DFT results

a N3≡Ga• dangling bond near the SiO2/GaN polar-face interfaces (0.7 Å into the GaN from interface 1, the Ga face, (0001), of GaN against SiO2, total charge 0, reaction: among the atoms of Ga-H + H2O, a step that breaks Ga-H and O-H and forms Ga-O, Ga-H and H-H) was studied in HISS (remark: one path at one site in one model; a more direct path may be much lower; not checked against measurements), where its saddle-point energy measured from the neutral passivated site and a gas-phase H2O molecule at infinite separation equals -0.31 eV. Within HSE06, a near-interface As dangling bond back-bonded to one Al, one Ga and one In in Al2O3/As-terminated In0.5Ga0.5As(001) (1.1 Å into the In0.5Ga0.5As from interface 1, the upper As-terminated (001) face of In0.5Ga0.5As against Al2O3, total charge 0, reaction: As-H + H2O → As-OH + H2) (remark: one path at one site in one model; an end point may not be fully relaxed; may include a change elsewhere in the stack; more than one step, with one saddle converged; not checked against measurements) is found to have a saddle-point energy measured from the neutral passivated site and a gas-phase H2O molecule at infinite separation of 2.02 eV.